Formula  Space group  Case  Functional  Result
La6Sb3AsS2  C2/m  -  r²SCAN+rVV10  cell volume per atom 30.6 Å³ per atom
Ga₅Rh₃  P1̄  -  r2SCAN meta-GGA  incompressibility 152 GPa
Al₄SrS₇  Pmn2₁  -  r2SCAN meta-GGA  enthalpy of formation -1.47 eV/atom
Sc₇NBr₁₂  R3̄  -  HSE06 hybrid DFT  size of the largest magnetic moment inside any scandium atomic sphere 0.46 μB
Ag₅BaS₄  P1̄  -  r²SCAN+rVV10  number of 4d electrons per silver atom in filled states 9.8; mean energy of the filled silver 4d states measured from the Fermi level -3.67 eV; number of 5p electrons per barium atom in filled states 6.0; mean energy of the filled barium 5p states measured from the Fermi level -12.39 eV; number of 3p electrons per sulfur atom in filled states 5.0; mean energy of the filled sulfur 3p states measured from the Fermi level -2.62 eV
Zr6MnRu5  Immm  -  r2SCAN meta-GGA  real dielectric function ε_1(633 nm) 9.6; imaginary part of the dielectric function at 633 nm 28
Ir₃SnTe₅  P2/m  Sn-119 Moessbauer spectrometry  r2SCAN meta-GGA  Sn IS vs. CaSnO₃ or SnO₂ 1.99 mm/s; quadrupolar splitting for Sn -2.13 mm/s; principal EFG component V_zz at the Sn site 25.6 ×10²¹ V/m²; asymmetry parameter of the electric field gradient at Sn 0.09
Zn₄AuLa₂Si₃  P4̄m2  -  r2SCAN meta-GGA  (ρλ)_max (worst transport axis) 125 ×10⁻¹⁶ Ω m²
monoclinic WP₂  -  -  r2SCAN meta-GGA  interband ε_2 at 0.5 eV 20; interband ε_2 at 0.75 eV 27; interband ε_2 at 1 eV 17; interband ε_2 at 1.25 eV 12; interband ε_2 at 1.5 eV 10; interband ε_2 at 2 eV 12
InZnZr  Cmmm  -  r2SCAN meta-GGA  incompressibility 99 GPa
Al₂IrBa  Cmcm  -  r2SCAN meta-GGA  absorption cross section per particle volume (C_abs/V) for a small sphere immersed in water, 400 to 700 nm 27 μm²/μm³; absorption cross section per particle volume (C_abs/V) for a small sphere immersed in water, 700 to 1350 nm 6.6 μm²/μm³
UBi₃Rb₃S₈  R3̄m  -  r²SCAN+rVV10 shifted to the HSE06 gap  n_∞ 2.39; high-frequency dielectric constant ε_∞ 5.73; 589 nm refractive index 2.53; static electronic birefringence 0.225; birefringence (λ = 589 nm) 0.280; E_onset (direct absorption, α = 1/μm) 2.99 eV
SrFe₂S₄O₁₂  P2/m  -  r²SCAN+U  B/G 1.74; longitudinal sound velocity v_L 5.46 km s⁻¹; v_t 3.11 km s⁻¹; average elastic wave velocity v_m 3.46 km s⁻¹; Debye temperature (Θ_D) 430 K; κ_ph,min 1.1 W/(m·K)
BiNa₃O₃  I4̄3m  -  r2SCAN meta-GGA  m_e* (DOS) 17 m0; conduction band effective density of states N_c at 300 K 1.8e+21 per cm³; energy distance from the lowest conduction band to the next 0.00 eV; effective mass (holes) 12 m0; effective hole mass for density of states calculations 20 m0; effective density of states in the valence band at 300 K 2.2e+21 per cm³
Al₈Ga₂Hf  Immm  -  r2SCAN meta-GGA  stiffness coefficient c44 27.1 GPa; stiffness coefficient c55 53.8 GPa; stiffness coefficient c66 54.1 GPa
Pd₇GeSb₂  I4/mmm  -  r2SCAN meta-GGA  reflectance (λ = 450 nm) 55 %; reflectance (λ = 550 nm) 62 %; reflectance (λ = 633 nm) 63 %; reflectance (λ = 650 nm) 63 %